GeAsSe in Pnna, interstitial Zn; r²SCAN+rVV10 (remark: this charge state isn't settled); shortest Zn–Se bond length, q = +2: 2.42 angstrom; shortest Zn–Se bond length, q = 0: 2.45 angstrom; shortest Zn–As bond length, q = -2: 2.51 angstrom
clean molybdenum (110) surface, tricarbonyl(cycloheptatriene)molybdenum adsorbed on a full inhibitor layer of butanal (bound by butanal → C4H7O* + ½ H2; 5.9 per nm²), less one molecule per cell,, 1.54 nm² cell, gas at 10 Pa; transition-state theory on r²SCAN+rVV10 (remark: not checked against measurements; with estimated vibrations); log10 of the equilibrium fractional coverage by the intact molecule at 250 °C, ignoring reactions: -8.5
reaction Ru(tmm)* → Ru(CH2C(CH)CH2)* + H* on Ru/Si-terminated CsCl-type RuSi(110), tmm: trimethylenemethane; harmonic transition-state theory on rev-vdW-DF2 (remark: this method missed its lab check on barriers); log10 k_fwd (s⁻¹) at 200 °C: 2.8; log10 k_fwd (s⁻¹) at 300 °C: 4.6; log10 k_fwd (s⁻¹) at 400 °C: 5.8; base-10 logarithm of the per-site reverse rate constant in s⁻¹ at 300 °C and unit coverages: 5.7
O2 on free-standing single-layer h-BN, coverage 0.74 per nm², intact; rev-vdW-DF2//r²SCAN+rVV10 (remark: not checked against measurements); adsorption energy E_ads (negative = exothermic): -0.10 eV
amorphous multicomponent oxide with In, Ga and Zn cations in a mole ratio of 3:1:2, In atom (with a share of the trapped electrons; neighbours O at 2.13, 2.17, 2.39 and 2.42 Å; nearest metal Zn at 2.63 Å; 2.0 Å from the defect) at an O vacancy (charge 0; the missing O was bonded to 3 In and 1 Zn; nearest metals Zn at 1.5 Å, In at 2.0 Å, In at 2.4 Å, In at 2.7 Å and In at 3.4 Å); r2SCAN meta-GGA (remark: a learned potential made the glass; includes a lasting rearrangement of the glass); number of s electrons gained within the atom's sphere on introducing the defect: 0.18
Ga-doped tetragonal (P42/nmc) Hf0.75Zr0.25O2 with Ga on 6.25% of cation sites and compensating vacancies on 1.56% of O sites, stress-free, one quasi-random Hf23Zr7Ga2O63 cell; r²SCAN+rVV10 (remark: the tetragonal cell is distorted, and is tetragonal only on average); V per cation: 33.08 Å³
clean cobalt (0001) surface, reaction Ru(EtCp)2 → Ru(EtCp)* + EtCp* (Ru(EtCp)2 = bis(ethylcyclopentadienyl)ruthenium) at a full inhibitor layer of 3-hexyne (bound by hexyne → C6H9* + ½ H2; 3.4 per nm²), 1.47 nm² cell, gas at 10 Pa; transition-state theory on optB88-vdW//r²SCAN+rVV10 (remark: not checked against measurements; a surface atom is drawn up, over an unknown barrier; from a constrained structure, not a true saddle; the final products' energy is unknown; with estimated vibrations); log10 of the net rate per site in s⁻¹ at 150 °C, ignoring competing reactions: -58.6; log10 of the net rate per site in s⁻¹ at 250 °C, ignoring competing reactions: -47.6; log10 of the net rate per site in s⁻¹ at 350 °C, ignoring competing reactions: -40.2
amorphous silicon oxyfluoride (SiOF) whose F atomic fraction is 7% (represented by Si36F8O68), reaction Si-F + HF → Si-F + HF of one molecule with one Si-F bond, at one 1.59 Å bond picked for a low product, with the attacked Si bonded to 1 F and 3 O, and the leaving F to 1 Si, at the transition state; r²SCAN+rVV10 (remark: the glass is a bond-switching model); q_Bader(attacked Si): 3.26 e; net Bader charge on the departing F: -0.80 e; partial charge (Bader) on the molecule's F: -0.81 e; net Bader charge on the transferring H: 0.73 e
3-atom ruthenium nucleus on α-cristobalite SiO2(101) bearing 4.9 single (non-geminal) silanols per nm², lowest form found, unreacted with the surface; rev-vdW-DF2 (remark: the same calculation in r2SCAN+rVV10 missed its lab check; may include a change of the surface itself; rests on an intact structure that is metastable against reacting with the surface; a cluster changed between flat and heaped in this method; the flat form isn't level); average adatom–adatom binding energy per atom of the cluster, isolated-adatom reference (positive = attractive): 2.23 eV; energy to remove one atom from the cluster as an isolated adatom: 3.52 eV; energy per metal atom referenced to the bulk phase of the metal: 4.06 eV; E_bind per atom, free-atom reference (positive = stable): 3.10 eV
NiBi3 in #62, r2SCAN structure, axes b < a < c; r²SCAN + Boltzmann transport with a constant relaxation time (remark: this method missed its lab check on Hall coefficients for a constant mean free path; without dispersion, so weakly bound layers or chains may lie too far apart; a component's sign depends on the scattering that is assumed; so anisotropic that a polycrystal's value can lie far from the mean); low-field ordinary Hall constant at 295 K for a field applied along the a direction (positive if hole-like): 2.48 ×10⁻¹⁰ m³/C; ordinary low-field Hall coefficient R_H for B ∥ b at 295 K (negative for electrons): -2.03 ×10⁻¹⁰ m³/C; ordinary weak-field Hall coefficient at 295 K with the field along the c axis (negative for electron-like carriers): 2.98 ×10⁻¹⁰ m³/C; direction-averaged initial slope dρ_H/dB of the ordinary Hall resistivity at 295 K (negative if electron-like): 1.14 ×10⁻¹⁰ m³/C
amorphous multicomponent oxide with In, Ga and Zn cations in a mole ratio of 2:1:2, In atom (neighbours O at 2.13, 2.19, 2.22, 2.22, 2.39 and 2.53 Å; nearest metal Zn at 2.92 Å; 4.74 Å from the defect) at interstitial H (charge 0; as H on metal; nearest metals Zn at 1.7 Å, Ga at 2.0 Å, In at 2.9 Å, In at 3.0 Å and Ga at 3.2 Å); LAK on r²SCAN geometries (remark: a learned potential made the glass; the structure isn't a minimum in HSE06; this form is never the stable one in HSE06); s-orbital spin population in the atom's PAW sphere: -0.001 electrons; α minus β p-electron population in the atom's PAW sphere: 0.000 electrons; d-projected spin population within the atomic PAW sphere: 0.001 electrons
dissociative electron attachment to gas-phase ZrClBr2 yielding Br⁻ and ZrClBr; B2GP-PLYP-D3(BJ)//ωB97X-D3(BJ) (remark: not checked against measurements); 0 K thermochemical threshold energy: 1.41 eV